First-principles data

| Compound | Symmetry | System | Theory | Remark | Result |
|---|---|---|---|---|---|
| W(110), with half a layer of O in threefold hollows (2×1) | - | O atom (in ClMoO2; bonded to Mo, and to W of the surface) of reacted MoO2Cl2 (split into ClMoO2 (on W) and Cl (on W)), coverage 0.88 per nm² | r²SCAN on r²SCAN+rVV10 geometries | other products may be lower | Q_Bader of O (ground state) -0.87 e; Bader charge of O with the core hole (hole charge included) -0.63 e; increase in the adsorbate's Bader electron population with the core hole (an overestimate of the charge transfer) 0.88 |
| non-crystalline HfO2 carrying 6.7 OH per nm² of surface | - | surface O atom (bonded to Hf, and to Si of the adsorbate; accepting an H bond from O; 1.2 Å below the adsorbate-free surface's top heavy atom) beside intact adsorbed SiCl2, adsorbed at an areal density of 0.84/nm² | r²SCAN on r²SCAN+rVV10 geometries | one small patch, and a learned potential made the glass; a bond of the surface opens | Q_Bader of O (ground state) -1.48 e; Bader charge of O with the core hole (hole charge included) -0.88 e |
| sapphire (alumina) | - | hafnium–fluorine defect pair (Hf_Al–F_O), q = 0 | r2SCAN | - | Bader effective charge of an individual O atom at a distance of 3.5 Å from the defect center -1.67 e; Bader effective charge of an individual Al atom at a distance of 3.8 Å from the defect center 2.50 e |
| hexagonal La2O3 | P-3m1 | Hf on La's site next to Sr on La's site, charge 0, on the O site with 4 La at 2.37 to 2.45 Å | r2SCAN | - | Bader effective charge of an individual O atom at a distance of 1.3 Å from the defect center -1.39 e; Bader effective charge of an individual O atom at a distance of 2.2 Å from the defect center -1.38 e; Bader effective charge of an individual O atom at a distance of 2.3 Å from the defect center -1.35 e; Bader effective charge of an individual La atom at a distance of 2.3 Å from the defect center 2.08 e; Bader effective charge of an individual O atom at a distance of 2.8 Å from the defect center -1.38 e; average Bader charge of 2 O atoms 3.1 Å from the defect center -1.40 e |
| rock-salt magnesium oxide | - | cadmium incorporated on the magnesium sublattice (Cd_Mg), charge 0, atom: O with 5 Mg at 2.01 to 2.13 Å and 1 Cd at 2.23 Å, 2.2 Å from the defect | r2SCAN | - | QTAIM atomic charge of O in the ground state -1.59 e; Bader charge difference Δq of O (defective minus pristine crystal) 0.08 e |
| m-zirconia | - | vacancy–tantalum defect pair (V_O–Ta_Zr), defect charge +1, O site with CN = 4, host d(O–Zr) = 2.15–2.27 Å | r2SCAN | the vacancy's electrons may be shared out unevenly | net Bader charge of one oxygen atom located 1.9 Å from the center of the defect, for the lower-valued of 2 kinds of site there -1.34 e; partial charge q from Bader analysis of one O atom 1.9 Å away from the defect center, the higher in signed value of 2 types there -1.27 e; Bader effective charge of an individual O atom at a distance of 2.0 Å from the defect center -1.34 e; Bader effective charge of an individual Zr atom at a distance of 2.6 Å from the defect center 2.28 e; net Bader charge of one zirconium atom located 2.7 Å from the center of the defect, for the lower-valued of 2 kinds of site there 2.46 e; partial charge q from Bader analysis of one Zr atom 2.7 Å away from the defect center, the higher in signed value of 2 types there 2.54 e |
| ordered Hf0.5Zr0.5O2 | Pc, #7 | titanium–fluorine defect pair (Ti_Hf–F_O), polar orthorhombic, layer-by-layer Hf/Zr ordering on (001), defect charge +1, O site (nearest neighbors: 2 Hf at 2.04–2.13 Å, 1 Zr at 2.17 Å) | r2SCAN | - | Bader effective charge of an individual O atom at a distance of 5.0 Å from the defect center -1.33 e |
| wurtzite (B4) ZnO with a bare (10-10) surface | - | surface O atom (bonded to 3 Zn, and to Ga of the adsorbate; 0.1 Å above the adsorbate-free surface's top heavy atom; one of 2 alike) beside the adsorbed product of the step GaMe3 → GaMe2* + Me*, adsorbed at an areal density of 0.75/nm² | r²SCAN on r²SCAN+rVV10 geometries | the product may have lower forms | Q_Bader of O (ground state) -1.29 e; Bader charge of O with the core hole (hole charge included) -0.81 e; max–min spread in initial-state O 1s chemical shifts among like atoms 0.27 eV |
| non-crystalline InGaZnO4 carrying 6.9 OH per nm² of surface | - | surface O atom (bonded to Ga, and to Si of the adsorbate; 0.4 Å above the adsorbate-free surface's top heavy atom) beside the adsorbed product of the step O-SiHCl2* + H2O → O-SiHCl(OH)* + HCl (earlier: SiHCl3 binds at O-H and loses Cl as HCl), adsorbed at an areal density of 0.86/nm² | r²SCAN on r²SCAN+rVV10 geometries | one small patch, and a learned potential made the glass; the surface is metastable, as it has a lower form; the product may have lower forms | Q_Bader of O (ground state) -1.47 e; Bader charge of O with the core hole (hole charge included) -0.83 e |
| hydroxylated anatase TiO2(001), with 4.7 terminal OH per nm² | - | surface O atom (bonded to H and Ti, and to Al of the adsorbate; donating an H bond to O; level with the adsorbate-free surface's top heavy atom) beside intact adsorbed AlMe2Cl, coverage 0.78 per nm² | r²SCAN on r²SCAN+rVV10 geometries | the real surface's full reconstruction is left out; at best metastable, as a reacted form is lower | Q_Bader of O (ground state) -1.39 e; Bader charge of O with the core hole (hole charge included) -0.86 e |
| bare Cu(100) surface | - | O atom (in C6H5CoO; bonded to C, and to Cu of the surface) of the adsorbed product of the step CoCp(CO)2 → Co(C5H5)(CO)* + CO*, adsorbed at an areal density of 0.99/nm² | r²SCAN on r²SCAN+rVV10 geometries | the product may have lower forms | Q_Bader of O (ground state) -1.18 e; Bader charge of O with the core hole (hole charge included) -0.77 e; increase in the adsorbate's Bader electron population with the core hole (an overestimate of the charge transfer) 0.80 |
| (0001) face of beta-Si3N4 bearing 6.0 OH and 6.0 NH species per square nanometre | - | surface O atom (bonded to Si, and to B of the adsorbate; accepting an H bond from N; level with the adsorbate-free surface's top heavy atom) beside intact adsorbed BF3, adsorbed at an areal density of 0.67/nm² | r²SCAN on r²SCAN+rVV10 geometries | the surface is metastable, as it has a lower form; a bond of the surface opens | Q_Bader of O (ground state) -1.59 e; Bader charge of O with the core hole (hole charge included) -0.91 e |
| bare Ta(110) | - | O atom (bonded to C; one of 2 alike) of intact adsorbed Mo(CO)6, coverage 0.81 per nm² | r²SCAN on r²SCAN+rVV10 geometries | - | Q_Bader of O (ground state) -1.13 e |
| bare TiN(100) | - | O atom (in C4H10AlO; bonded to C and Al, and to Ti of the surface) of the adsorbed product of the step AlMe2(OiPr) → AlMe(OiPr)* + Me*, coverage 0.86 per nm² | r²SCAN on r²SCAN+rVV10 geometries | the program warned about the relaxation's electronic state; the product may have lower forms | Q_Bader of O (ground state) -1.39 e |
| HfSiO4 | I41/amd | Al on Si's site next to Ti on Hf's site, charge -1 | r2SCAN | - | Bader effective charge of an individual O atom at a distance of 0.5 Å from the defect center -1.32 e; Bader effective charge of an individual O atom at a distance of 2.3 Å from the defect center -1.46 e; Bader effective charge of an individual O atom at a distance of 2.4 Å from the defect center -1.46 e; Bader effective charge of an individual O atom at a distance of 2.7 Å from the defect center -1.45 e; Bader effective charge of an individual Hf atom at a distance of 2.7 Å from the defect center 2.73 e; average Bader charge of 4 O atoms 2.8 Å from the defect center -1.44 e |
| bare Si0.5Ge0.5(100) in the p(2×2) buckled-dimer reconstruction | - | O atom (in CO; bonded to C) of reacted Mo(CO)6 (split into C5MoO5 (on Ge and Si) and CO (on Si)), adsorbed at an areal density of 0.82/nm² | r²SCAN on r²SCAN+rVV10 geometries | one random arrangement of the alloy; other products may be lower | Q_Bader of O (ground state) -1.08 e |